MACE-MPA-0 (machine-learned potential) gives monoclinic CuGaW2O8 (C2/c) a max. Γ phonon freq. (computed cell) of 780.8 cm-1.
hybrid DFT (HSE06) predicts that rhombohedral Rh4SbAs3Se4 (R3) has a max. Γ phonon freq. (computed cell) of 291.9 cm-1 and a ΔH_mix relative to RhSbSe (P213) and RhAsSe (P213) of 21.39 meV/atom.
DFT-PBEsol gives SiGeO4 (Cm) a max. Γ phonon freq. (computed cell) of 1062 cm-1 and a ΔH_mix relative to SiO2 (I-4) and GeO2 (I-4) of 10.91 meV/atom.
DFT (r2SCAN) predicts that rhombohedral NaNbO2 (R3m) has a max. Γ phonon freq. (computed cell) of 636.6 cm-1.
BEEF-vdW gives trigonal PbB2S3F2 (P31m) a max. Γ phonon freq. (computed cell) of 949.5 cm-1.
DFT (r2SCAN) gives rhombohedral SnGe3Te4 (R3m) a max. Γ phonon freq. (computed cell) of 152.8 cm-1 and a ΔH_mix relative to GeTe (R3m) and SnTe (R3m) of 15.62 meV/atom.
r2SCAN+D3(BJ) gives triclinic I2Cl (P1) a max. Γ phonon freq. (computed cell) of 313.4 cm-1.
CHGNet 0.3.0+D3(BJ) (machine-learned potential) gives monoclinic Na2AuCoO4 (Cm) (+1.5% biaxial strain parallel to (100)) (remark: doubtful: it relaxed to a cell whose proportions differ from the given one's by over 8%) a max. Γ phonon freq. (computed cell) of 525.2 cm-1, an E_strain of 1.500 meV/atom and a mean biaxial stress (tension positive) of 1.193 GPa.
MACE-MPA-0 (machine-learned potential) gives trigonal K2BaMnBr6 (P-3m1) a max. Γ phonon freq. (computed cell) of 172.0 cm-1.
DFT-PBEsol gives orthorhombic Na3PS4 (Pmn2_1) a max. Γ phonon freq. (computed cell) of 555.3 cm-1.
GFN1-xTB (tight binding) predicts that monoclinic In2AlGaP3As (Cm) has a max. Γ phonon freq. (computed cell) of 389.1 cm-1 and a ΔH_mix relative to In2Ga2P3As (Cmm2) and In2Al2P3As (Cmm2) of -18.35 meV/atom.
DFT (r2SCAN) predicts that SnSi2Ge (Cm) has a max. Γ phonon freq. (computed cell) of 462.2 cm-1 and a ΔH_mix relative to SnSi3 (Cm) and SnGe3 (Cm) of 8.692 meV/atom.
PET-MAD-S 1.6 (machine-learned potential) predicts that monoclinic Au2Zn (C2/m) has a max. Γ phonon freq. (computed cell) of 165.8 cm-1.
DFT (r2SCAN) predicts that monoclinic InGaAl2P3As (Cm) has a max. Γ phonon freq. (computed cell) of 419.5 cm-1 and a ΔH_mix relative to In2Al2P3As (Fmm2) and Ga2Al2P3As (Fmm2) of -0.630 meV/atom.
DFT (r2SCAN) gives rhombohedral ZnCdSeTe (R3m) a max. Γ phonon freq. (computed cell) of 187.9 cm-1.
MACE-MPA-0 (machine-learned potential) predicts that CoNiAs (P4/nmm) has a max. Γ phonon freq. (computed cell) of 319.3 cm-1.
PET-OMat-S (machine-learned potential) gives MnFeNiGa (Imm2) a max. Γ phonon freq. (computed cell) of 281.0 cm-1.
DFT (LDA) predicts that KVBrCl5 (Imm2) has a max. Γ phonon freq. (computed cell) of 382.5 cm-1.
DFT-PBEsol predicts that monoclinic RaO2 (C2/m) has a max. Γ phonon freq. (computed cell) of 893.7 cm-1.
hybrid DFT (HSE06) predicts that monoclinic K2CdCl4 (C2/m) has a max. Γ phonon freq. (computed cell) of 239.0 cm-1.
DFT-PBEsol predicts that monoclinic GeO2 (C2/c) has a max. Γ phonon freq. (computed cell) of 1042 cm-1.
DFT (r2SCAN) predicts that monoclinic BaCaLaNbO6 (Cm) has a max. Γ phonon freq. (computed cell) of 752.7 cm-1.
PET-MAD-S 1.6+D3(BJ) (machine-learned potential) predicts that SrCaBi2F10 (C2) has a max. Γ phonon freq. (computed cell) of 430.4 cm-1.
MACE-MPA-0 (machine-learned potential) gives tetragonal LuTi2Co3 (P4/mmm) a max. Γ phonon freq. (computed cell) of 281.6 cm-1.
hybrid DFT (HSE06) predicts that Cs2CaZnAs2 (P-4m2) has a max. Γ phonon freq. (computed cell) of 248.6 cm-1.
hybrid DFT (HSE06) gives monoclinic Rb2K3NaF6 (C2) a max. Γ phonon freq. (computed cell) of 325.8 cm-1.
DFT (r2SCAN) gives triclinic Ag4Hg2Si2Te5Se3 (P1) (remark: doubtful: this method may have relaxed the cell to another structure than the given one) a max. Γ phonon freq. (computed cell) of 421.1 cm-1.
hybrid DFT (HSE06) predicts that monoclinic Mg3ZnTe4 (Cm) has a max. Γ phonon freq. (computed cell) of 283.7 cm-1.
hybrid DFT (HSE06) gives BeAg2SnTe4 (I-4) a max. Γ phonon freq. (computed cell) of 432.1 cm-1.
DFT (r2SCAN) predicts that orthorhombic Ca2VO3 (Immm) (-0.8% uniaxial strain parallel to [010]) has a max. Γ phonon freq. (computed cell) of 513.1 cm-1, a maximum local spin moment of 2.334 Bohr magnetons, an E_strain of 0.678 meV/atom and a uniaxial stress (tension positive) of -2.253 GPa.
r2SCAN+D3(BJ) predicts that tetragonal Cs2CaCl4 (I4/mmm) has a max. Γ phonon freq. (computed cell) of 294.6 cm-1.
MACE-MPA-0 (machine-learned potential) predicts that monoclinic RbFeSe2 (C2/c) (+1.6% biaxial strain parallel to (010)) has a max. Γ phonon freq. (computed cell) of 254.7 cm-1, an E_strain of 1.266 meV/atom and a mean biaxial stress (tension positive) of 0.430 GPa.